{"compound": "ScInAlN3", "space_group": "P3m1", "method": "DFT-PBEsol", "crystal density [g/cm3]": 5.932, "average nearest-neighbor distance [Å]": 2.169, "cell length a [Å]": 3.119, "c [Å]": 7.600, "average distance from the Al site to its 6 nearest neighbors [Å]": 2.118}
{"compound": "V2TlS2", "space_group": "I4/mmm", "method": "DFT-PBEsol", "crystal density [g/cm3]": 6.739, "average nearest-neighbor distance [Å]": 2.539, "cell length a [Å]": 3.557, "c [Å]": 14.43, "average distance from the V site to its 4 nearest neighbors [Å]": 2.363}